GGA-PBE gives a (110)-oriented surface of monoclinic MgAg2 (C2/m, No. 12) (8.9 Å slab) an E_surf of 0.8 J/m².